{"compound": "Ca3SbP", "space_group": "C2/m", "method": "r2SCAN+rVV10 shifted to the HSE06 gap", "n∞": 2.74, "ion-clamped dielectric constant": 7.51, "refractive index at 589 nm": 3.38, "optical birefringence (λ → ∞)": 0.064, "Δn(589 nm)": 0.205, "direct absorption onset at α = 1 μm⁻¹ [eV]": 1.91}
{"compound": "C₆H₆ClN₃", "space_group": "P2₁/c", "method": "r2SCAN+rVV10 shifted to the HSE06 gap", "n∞": 1.82, "ion-clamped dielectric constant": 3.31, "refractive index at 589 nm": 1.88, "optical birefringence (λ → ∞)": 0.520, "Δn(589 nm)": 0.594, "constringence": 18}
{"compound": "Cs2NpBr4F2", "space_group": "C2/m", "method": "r2SCAN+rVV10 shifted to the HSE06 gap", "n∞": 1.73, "ion-clamped dielectric constant": 2.98, "refractive index at 589 nm": 1.76, "optical birefringence (λ → ∞)": 0.106, "Δn(589 nm)": 0.122, "constringence": 34}
{"compound": "Li₂ThSb₂", "space_group": "P-3m1", "method": "r2SCAN+rVV10 shifted to the HSE06 gap", "n∞": 3.53, "ion-clamped dielectric constant": 12.4, "refractive index at 589 nm": 4.09, "optical birefringence (λ → ∞)": 0.393, "Δn(589 nm)": 0.730, "direct absorption onset at α = 1 μm⁻¹ [eV]": 1.39}
{"compound": "Na₇Al₂Sb₅", "space_group": "P2₁/m", "method": "r2SCAN+rVV10 shifted to the HSE06 gap", "n∞": 3.10, "ion-clamped dielectric constant": 9.60, "refractive index at 589 nm": 3.78, "optical birefringence (λ → ∞)": 0.370, "Δn(589 nm)": 0.387, "direct absorption onset at α = 1 μm⁻¹ [eV]": 1.41}
{"compound": "Sr2PuO4", "space_group": "Pbam", "method": "r2SCAN shifted to the HSE06 gap", "n∞": 1.91, "ion-clamped dielectric constant": 3.66, "refractive index at 589 nm": 1.95, "optical birefringence (λ → ∞)": 0.060, "Δn(589 nm)": 0.068, "constringence": 35}
{"compound": "C13H9FN2O4", "space_group": "P21", "method": "r2SCAN+rVV10 shifted to the HSE06 gap", "n∞": 1.73, "ion-clamped dielectric constant": 3.01, "refractive index at 589 nm": 1.77, "optical birefringence (λ → ∞)": 0.130, "Δn(589 nm)": 0.141, "constringence": 27}
{"compound": "Cs₂MnSe₂", "space_group": "Ibam", "method": "r2SCAN+rVV10 shifted to the HSE06 gap", "n∞": 2.06, "ion-clamped dielectric constant": 4.23, "refractive index at 589 nm": 2.16, "optical birefringence (λ → ∞)": 0.104, "Δn(589 nm)": 0.134, "constringence": 13}
{"compound": "C₁₂H₆N₄", "space_group": "P2₁/c", "method": "r2SCAN+rVV10 shifted to the HSE06 gap", "n∞": 1.88, "ion-clamped dielectric constant": 3.54, "refractive index at 589 nm": 1.96, "optical birefringence (λ → ∞)": 0.646, "Δn(589 nm)": 0.735, "constringence": 16}
{"compound": "La₂ZnCoO₆", "space_group": "R-3", "method": "r2SCAN+U shifted to the HSE06 gap", "n∞": 2.55, "ion-clamped dielectric constant": 6.52, "refractive index at 589 nm": 2.85, "optical birefringence (λ → ∞)": 0.039, "Δn(589 nm)": 0.056, "direct absorption onset at α = 1 μm⁻¹ [eV]": 2.51}
{"compound": "Ta(O₂)F₅", "space_group": "Imm2", "method": "r2SCAN+rVV10 shifted to the HSE06 gap", "n∞": 1.49, "ion-clamped dielectric constant": 2.22, "refractive index at 589 nm": 1.50, "optical birefringence (λ → ∞)": 0.010, "Δn(589 nm)": 0.011, "constringence": 61}
{"compound": "Cs₃Ag₂PdF₉", "space_group": "P-3m1", "method": "r2SCAN shifted to the HSE06 gap", "n∞": 3.38, "ion-clamped dielectric constant": 11.4, "refractive index at 589 nm": 0.59, "optical birefringence (λ → ∞)": 0.075, "Δn(589 nm)": 0.168, "direct absorption onset at α = 1 μm⁻¹ [eV]": 0.64}